Simulation summary

| Compound | Symmetry | System | Method | E_surf [J/m^2] |
|---|---|---|---|---|
| O9 Sr8 | R-3m, no. 166 | (02-21) face | r²SCAN | 0.83 |
| Au2 B2 Ca1 Na1 Pt6 | P6/mmm, no. 191 | (10-10) face | r²SCAN | 1.40 |
| rubidium gadolinium scandium oxide Rb5Gd2Sc3O10 | Cmcm, no. 63 | (011) face | r2SCAN+rVV10 | 0.89 |
| lead iodide PbI2 | P6_3/mmc, no. 194 | (11-28) face | r2SCAN+rVV10 | 0.21 |